GeSn2N4 (space group Pm, no. 6) | PET-OMat-S (machine-learned potential) | ΔHf 0.18 eV per atom
PdNiCu2Sn4 (space group P-3m1, no. 164) | r2SCAN meta-GGA (remark: doubtful: it includes the strain energy of another functional's geometry) | ΔHf -0.20 eV per atom
Cs2Pb2Cl3I3 (space group P-4m2, no. 115) | DFT (PBE) (remark: doubtful: it includes the strain energy of another functional's geometry) | ΔHf -1.31 eV per atom
ZrSn3Se5Te3 (space group P3m1) | rev-vdW-DF2 | ΔHf -0.48 eV per atom
Re2SSe2Te (space group P3m1, no. 156) | PBE+D3(BJ) | ΔHf -0.09 eV per atom
TiNbO4 (space group P-4m2, no. 115) | DFT (PBE) | ΔHf -2.65 eV per atom
ordered NiP0.5As0.5 (space group Amm2, no. 38), Amm2 ordered phase, 50% dissimilar pairs | DFT (PBE) (remark: doubtful: it includes the strain energy of another functional's geometry) | ΔHf -0.33 eV per atom
Ta2CoAl (space group Pmmm, no. 47) | DFT (PBEsol) | ΔHf -0.13 eV per atom
ordered MoS0.25Te1.75 (space group Cm, no. 8) | PET-OMat-S (machine-learned potential) (remark: doubtful: it includes the strain energy of another functional's geometry) | ΔHf -0.33 eV per atom
ordered Si0.5Ge0.5O2 (space group I-4m2, no. 119) | MACE-MPA-0 (machine-learned potential) | ΔHf -2.20 eV per atom
orthorhombic GeSe | rev-vdW-DF2 | ΔHf -0.25 eV per atom; vs observed: formation enthalpy -50.3 kJ/mol (298.15 K, fluorine combustion calorimetry)
In4SbAs3 (space group P3m1) | DFT (PBEsol) | ΔHf -0.15 eV per atom